Simulation summary

Formula	Case	Theory	Remark	Result
gaseous AlH(SiH3)	name: hydrido(silyl)aluminium	CCSD(T)//ωB97X-D3(BJ)	not checked against measurements	VIE 7.41 eV; adiabatic ionisation energy 6.61 eV; E(neutral) − E(anion) with both at the neutral equilibrium geometry 1.06 eV; adiabatic electron affinity 1.54 eV; anion vertical electron detachment energy (VEDE) 1.93 eV
gaseous MoOBr	name: bromooxomolybdenum	PBE0-D3(BJ)//ωB97X-D3(BJ)	not checked against measurements	VIE 8.39 eV; adiabatic ionisation energy 8.21 eV; E(neutral) − E(anion) with both at the neutral equilibrium geometry 1.29 eV
gaseous BCl2(OiPr)	name: dichloro(isopropoxy)borane	B2GP-PLYP-D3(BJ)//ωB97X-D3(BJ)	not checked against measurements	VIE 11.25 eV; adiabatic ionisation energy 10.39 eV
gaseous FeCp(CO)	name: carbonyl(cyclopentadienyl)iron	B2GP-PLYP-D3(BJ)//ωB97X-D3(BJ)	not checked against measurements; spin-contaminated	VIE 7.19 eV; E(neutral) − E(anion) with both at the neutral equilibrium geometry 0.57 eV; adiabatic electron affinity 0.91 eV; anion vertical electron detachment energy (VEDE) 0.66 eV
gaseous ZnFCl	name: chlorofluorozinc	CCSD(T)//ωB97X-D3(BJ)	-	VIE 12.16 eV
gaseous ZrCp2Cl	name: chlorobis(cyclopentadienyl)zirconium	r²SCAN-D4//ωB97X-D3(BJ)	not checked against measurements	VIE 6.14 eV; adiabatic ionisation energy 6.14 eV; E(neutral) − E(anion) with both at the neutral equilibrium geometry 0.26 eV
gaseous AsCl2	name: arsenic dichloride	ωB97M-V//ωB97X-D3(BJ)	not checked against measurements	VIE 8.75 eV; adiabatic ionisation energy 8.61 eV; E(neutral) − E(anion) with both at the neutral equilibrium geometry 1.53 eV
gaseous GeH3Me	name: methylgermane	CCSD(T)//ωB97X-D3(BJ)	not checked against measurements	VIE 11.33 eV; adiabatic ionisation energy (cation relaxes to weakly associated fragments) 9.83 eV
gaseous MoMe2	name: dimethylmolybdenum	B2GP-PLYP-D3(BJ)//ωB97X-D3(BJ)	not checked against measurements	VIE 7.46 eV; adiabatic ionisation energy 7.38 eV; E(neutral) − E(anion) with both at the neutral equilibrium geometry 0.28 eV
gaseous Y(OMe)	name: methoxoyttrium	r²SCAN-D4//ωB97X-D3(BJ)	not checked against measurements	VIE 5.67 eV; adiabatic ionisation energy 5.66 eV
gaseous CdI	name: cadmium monoiodide	B2GP-PLYP-D3(BJ)//ωB97X-D3(BJ)	not checked against measurements	VIE 8.10 eV; adiabatic ionisation energy 8.10 eV; adiabatic electron affinity 2.43 eV
gaseous SnH2Cl	name: chlorodihydridotin	CCSD(T)//ωB97X-D3(BJ)	not checked against measurements	VIE 8.73 eV; adiabatic ionisation energy 7.84 eV; E(neutral) − E(anion) with both at the neutral equilibrium geometry 1.91 eV; adiabatic electron affinity 2.58 eV; anion vertical electron detachment energy (VEDE) 3.07 eV
gaseous FCO	name: fluoroformyl radical	CCSD(T)//ωB97X-D3(BJ)	not checked against measurements	VIE 11.06 eV; E(neutral) − E(anion) with both at the neutral equilibrium geometry 1.28 eV; AEA (highly stretched anion) 2.37 eV; vertical detachment energy of the anion (strongly elongated geometry) 3.73 eV
gaseous NH2	name: amino radical	r²SCAN-D4//ωB97X-D3(BJ)	not checked against measurements	VIE 11.99 eV; E(neutral) − E(anion) with both at the neutral equilibrium geometry 0.52 eV; adiabatic electron affinity 0.53 eV; anion vertical electron detachment energy (VEDE) 0.52 eV
gaseous MoO2FCl	name: chlorofluorodioxomolybdenum	ωB97M-V//ωB97X-D3(BJ)	not checked against measurements	VIE 12.25 eV; adiabatic ionisation energy 11.87 eV; E(neutral) − E(anion) with both at the neutral equilibrium geometry 1.68 eV; adiabatic electron affinity 2.50 eV; anion vertical electron detachment energy (VEDE) 3.14 eV
gaseous MoF5(NCO)	name: pentafluoro(isocyanato)molybdenum	ωB97M-V//ωB97X-D3(BJ)	not checked against measurements	VIE 12.29 eV; adiabatic ionisation energy 11.12 eV; E(neutral) − E(anion) with both at the neutral equilibrium geometry 3.89 eV
gaseous Te(NH2)2	name: diamidotellurium	r²SCAN-D4//ωB97X-D3(BJ)	not checked against measurements	VIE 8.18 eV; adiabatic ionisation energy 7.58 eV; adiabatic electron affinity 0.41 eV; anion vertical electron detachment energy (VEDE) 1.49 eV
gaseous CH2ClI	name: chloroiodomethane	ωB97M-V//ωB97X-D3(BJ)	-	VIE 9.66 eV; adiabatic ionisation energy 9.66 eV
gaseous InCl2(SMe)	name: dichloro(methanethiolato)indium	CCSD(T)//ωB97X-D3(BJ)	not checked against measurements	VIE 9.76 eV; adiabatic ionisation energy 9.27 eV; E(neutral) − E(anion) with both at the neutral equilibrium geometry 0.70 eV; adiabatic electron affinity 1.97 eV; anion vertical electron detachment energy (VEDE) 3.16 eV
gaseous CoCl2Br	name: bromodichlorocobalt	B2GP-PLYP-D3(BJ)//ωB97X-D3(BJ)	not checked against measurements	VIE 10.85 eV; first adiabatic ionization energy (cation relaxes to a rearranged structure) 10.26 eV; adiabatic electron affinity 4.51 eV
gaseous Rh(hfac)(C2H4)2	name: bis(ethylene)(hexafluoroacetylacetonato)rhodium	r²SCAN-D4//ωB97X-D3(BJ)	not checked against measurements	VIE 7.97 eV; adiabatic ionisation energy 7.82 eV; E(neutral) − E(anion) with both at the neutral equilibrium geometry 1.21 eV; adiabatic electron affinity 1.72 eV; anion vertical electron detachment energy (VEDE) 1.94 eV
gaseous InCl(OH)	name: chloro(hydroxo)indium	ωB97M-V//ωB97X-D3(BJ)	not checked against measurements	VIE 8.90 eV; adiabatic ionisation energy 7.90 eV; E(neutral) − E(anion) with both at the neutral equilibrium geometry 2.31 eV; adiabatic electron affinity 2.94 eV; anion vertical electron detachment energy (VEDE) 3.42 eV
gaseous AlMe2(NHtBu)	name: (tert-butylamido)dimethylaluminium	ωB97M-V//ωB97X-D3(BJ)	-	VIE 8.53 eV
gaseous SnMe3(NHtBu)	name: (tert-butylamido)trimethyltin	r²SCAN-D4//ωB97X-D3(BJ)	not checked against measurements	VIE 7.56 eV; adiabatic ionisation energy 7.08 eV